DFT results

rev-vdW-DF2 gives MoOCl₄(ads) → MoOCl₃(ads) + Cl(ads) on Mo₃Si(110) (Si termination, O precoverage 14.8 nm⁻²) (periodic surface cell of 1.35 square nanometres) (remark: the layer has a lower arrangement that the search missed; the surface itself rearranges; the layer rearranges into a higher form than its reference, and a lower one may exist) a Mo-Cl distance in the transition state (breaking bond) of 3.28 Å, a magnitude of the transition state's imaginary frequency (rigid slab) of 20 cm-1, a net Bader charge on the adsorbate in the transition state of -1.41 e and a zero-point correction to the forward barrier of -0.01 eV.